Computed values

crystal  case  theory  remark  result
wurtzite Al0.75Sc0.25N alloyed with In at 2.08% of the cation sites  fully relaxed, single Al35Sc12InN48 SQS  DFT-LDA  not checked against measurements  a 3.207 Å; unit-cell parameter c 4.970 Å
bare Ru(0001) slab  Si atom (in SiH; bonded to H, and to 3 Ru of the surface) of reacted SiH2 (split into SiH (on Ru) and H (on Ru)), surface concentration Γ = 0.99 nm⁻²  r²SCAN on r²SCAN+rVV10 geometries  other products may be lower  Bader effective charge of silicon in the ground state 1.19 e; q_Bader(Si) with the core hole (hole charge included) 0.14 e; Bader electron gain ΔN of the adsorbate in response to core ionization (overestimates the transferred charge) 1.70
the Ca vacancy on Ca-terminated CrB-type CaSi(010)  ideal cut, lowest-energy termination  GGA-PBEsol  the same calculation in r2SCAN missed its lab check on pure metals' adatoms  migration barrier parallel to [001] 1.34 eV; diffusion activation energy Q = E_f + E_m along [001], stoichiometric crystal at 300 °C 2.31 eV; migration energy perpendicular to [001] 1.68 eV; diffusion activation energy Q = E_f + E_m across [001], stoichiometric crystal at 300 °C 2.65 eV
bare Co(0001) slab  C atom (bonded to H, O and 2 C) of intact adsorbed iPrOH, surface concentration Γ = 1.19 nm⁻²  r²SCAN on r²SCAN+rVV10 geometries  -  Bader effective charge of carbon in the ground state 0.44 e; q_Bader(C) with the core hole (hole charge included) -0.63 e; Bader electron gain ΔN of the adsorbate in response to core ionization (overestimates the transferred charge) 0.39
an antiparallel bilayer of SnS2 sliding from AbC AcB to AbC BaC stacking  at +2% biaxial strain, sites lettered from the bottom, anions in capitals  HSE06-D3(BJ) on r²SCAN+rVV10 geometries  not checked against measurements  change in the potential step ΔV = V(vacuum above) − V(vacuum below) -17.6 mV; switchable out-of-plane polarization P_2D (half the absolute change in dipole per area) 0.078 pC/m
hydroxylated rutile SnO2(110), with 4.7 terminal OH and 4.7 bridging OH per nm², after adsorbing 4.7 HF per nm²  reaction HF(g) → HF(surface, split or whole), 1.29 nm² supercell  rev-vdW-DF2//r²SCAN+rVV10  not checked against measurements; sensitive to the slab's thickness  mean ΔE_rxn from zero up to this coverage -0.97 eV; mean energy of reaction for raising the coverage from 3.1 per nm² to this value -1.06 eV
m-hafnium dioxide  (Al_Hf–N_O) defect complex, most stable geometry for each charge state  HSE  not checked against measurements  formation energy relative to the unstrained crystal at -1.5% hydrostatic volume strain, charge +2, Fermi energy at the valence band edge -31 meV; formation energy relative to the unstrained crystal at +1.5% hydrostatic volume strain, charge +2, Fermi energy at the valence band edge 4 meV; ΔE_form (-2% biaxial strain, (001) plane, q = +2, E_F at VBM) 43 meV; ΔE_form (+2% biaxial strain, (001) plane, q = +2, E_F at VBM) -208 meV; ΔE^f (q = +2, E_F = E_v, σ ∥ [100], ε = -1%) 28 meV; ΔE^f (q = +2, E_F = E_v, σ ∥ [100], ε = +1%) -40 meV
Ge(100)-(2×1), with one H on each dimer atom  reaction Ge2H6 → GeH3* + GeH3*, 1.28 nm² cell  r²SCAN+rVV10  this method missed its lab check on barriers  activation barrier from the adsorbed state 2.46 eV; saddle-point energy relative to the isolated reactants 2.08 eV
Mo(110) (clean surface)  reaction GaCl3 → GaCl2* + Cl* at a full inhibitor layer of butanethiol (bound by BuSH → C4H9S* + ½ H2; 5.9 per nm²), less one molecule per cell,, 1.54 nm² slab cell, gas phase at 10 Pa  transition-state theory on r²SCAN+rVV10  not checked against measurements; from a constrained structure, not a true saddle; the inhibitors move aside, over an unknown barrier; the top may be a constrained point on the way into the layer; with estimated vibrations  log10 of the reactive sticking probability at 250 °C -0.7
Al(CH3)3 on Al-terminated Al3Ta(110)  -  optB88-vdW//rev-vdW-DF2  the same calculation in rev-vdW-DF2 missed its lab check on binding energies; some starts fell apart, so it may be short-lived  ΔG of adsorption at 200 °C and a pressure of 10 Pa, harmonic adsorbate model 0.29 eV; ΔG of adsorption at 300 °C and a pressure of 10 Pa, harmonic adsorbate model 0.57 eV; ΔG of adsorption at 400 °C and a pressure of 10 Pa, harmonic adsorbate model 0.85 eV
amorphous InGaZnO4 surface at a coverage of 6.9 OH per nm²  O atom (bonded to 2 O) of intact adsorbed O3, surface concentration Γ = 0.86 nm⁻²  r²SCAN+rVV10  one small patch, and a learned potential made the glass; the surface is metastable, as it has a lower form; a bond of the surface opens  d_min(O–O) 1.37 Å; maximum bond distance r_max(O–O) 1.44 Å; height above the topmost non-hydrogen atom of the adsorbate-free surface 1.0 Å
solid Cu2(C9H19N2O)2 (C9H19N2O has SMILES CCOC(=NC(C)C)[N-]C(C)C)  molecular crystal, space group P21/c, Z = 2 in the primitive cell  rev-vdW-DF2  this method missed its lab check on differences between like compounds; melting and decomposition are ignored; this method overstates metal-organics' vapor pressures, on average over tenfold; a very soft mode may overstate the entropy and pressure; this functional's sublimation energies depend on the pseudopotentials  log10 VP (Pa, 25 °C) -5.0; log10 VP (Pa, 100 °C) 0.2; log10 VP (Pa, 150 °C) 2.6; log10 VP (Pa, 200 °C) 4.4; equilibrium sublimation temperature at p = 1 Torr 413 K